Simulation summary

Compound  Symmetry  Functional  Remark  Energy of mixing from MgHfPt2Sb2 and MgHfPt2As2 in the I-42d structure [meV/atom]
MgHfPt2SbAs  Fdd2, orthorhombic  optB88-vdW  doubtful: it includes the strain energy of another functional's geometry  14.30